[rev-vdW-DF2] TiSTe (P6_3mc): lowest Γ-point phonon frequency excluding acoustic modes (imaginary reported as negative) = 20.00 cm⁻¹
[HSE06] Rb2AgF5 (P4/mmm): lowest Γ-point phonon frequency excluding acoustic modes (imaginary reported as negative) = 11.30 cm⁻¹